{"formula": "InGa2AlP4", "sg": "R3m", "xc": "GGA-PBEsol", "remark": "without LO-TO splitting", "ω_max(Γ) [cm^-1]": 445}
{"formula": "PbB2GeO6", "sg": "R-3, No. 148", "case": "at the lattice parameters of CaB2GeO6", "xc": "r2SCAN meta-GGA", "remark": "without LO-TO splitting", "ω_max(Γ) [cm^-1]": 1323}
{"formula": "Cu2GaBS4", "sg": "I-4, No. 82", "case": "+3% uniaxial deformation along [100]", "xc": "r2SCAN meta-GGA", "remark": "without LO-TO splitting", "ω_max(Γ) [cm^-1]": 598}
{"formula": "Fe4HfSi3", "sg": "P4/mmm, No. 123", "case": "-3% biaxial strain in (001), no Poisson relaxation", "xc": "r2SCAN meta-GGA", "remark": "without LO-TO splitting", "ω_max(Γ) [cm^-1]": 481}
{"formula": "MgTiIrPt", "sg": "I-4m2, No. 119", "xc": "MACE-MPA-0 (machine-learned potential)", "remark": "without LO-TO splitting", "ω_max(Γ) [cm^-1]": 336}
{"formula": "Ta3Ti2CN4", "sg": "P3m1, No. 156", "xc": "GGA-PBEsol", "remark": "without LO-TO splitting", "ω_max(Γ) [cm^-1]": 675}
{"formula": "NiAs-type PtSn", "case": "biaxially strained by +1.5% in the (0001) plane", "xc": "HSE06 hybrid DFT", "remark": "without LO-TO splitting", "ω_max(Γ) [cm^-1]": 196}
{"formula": "K2Ba2BiSb", "sg": "P-4m2, No. 115", "case": "-2.25% biaxial strain in (100), no Poisson relaxation", "xc": "r2SCAN meta-GGA", "remark": "without LO-TO splitting", "ω_max(Γ) [cm^-1]": 134}
{"formula": "SrCa2LaNi", "sg": "P4/mmm", "case": "-2.25% biaxial strain in the (100) plane, other dimensions held", "xc": "GGA-PBEsol", "remark": "without LO-TO splitting", "ω_max(Γ) [cm^-1]": 218}
{"formula": "YLu2F3Br6", "sg": "C2/m, No. 12", "case": "+1% uniaxial deformation along [001]", "xc": "HSE06+D3(BJ)", "remark": "without LO-TO splitting", "ω_max(Γ) [cm^-1]": 522}
{"formula": "Li5YO4", "sg": "C2/m, No. 12", "xc": "GGA-PBEsol", "remark": "without LO-TO splitting", "ω_max(Γ) [cm^-1]": 649}
{"formula": "RuRhPtAl3", "sg": "Amm2", "case": "-1.5% biaxial strain in the (001) plane", "xc": "PET-OMAD-S (machine-learned potential)", "remark": "without LO-TO splitting", "ω_max(Γ) [cm^-1]": 359}
{"formula": "Hg6ZnS2Se5", "sg": "R3m, No. 160", "xc": "GGA-PBEsol", "remark": "without LO-TO splitting", "ω_max(Γ) [cm^-1]": 259}
{"formula": "K3Ga3S3Te2Se", "sg": "P31m, No. 157", "xc": "r2SCAN+D3(BJ)", "remark": "without LO-TO splitting", "ω_max(Γ) [cm^-1]": 315}
{"formula": "LuSi (lutetium monosilicide)", "sg": "Cmcm, No. 63", "case": "at the lattice parameters of HfSi", "xc": "MACE-MPA-0 (machine-learned potential)", "remark": "without LO-TO splitting", "ω_max(Γ) [cm^-1]": 432}
{"formula": "Zr2NbCo2", "sg": "Immm, No. 71", "case": "biaxially strained by +1.2% in the (001) plane", "xc": "MACE-MPA-0 (machine-learned potential)", "remark": "without LO-TO splitting", "ω_max(Γ) [cm^-1]": 226}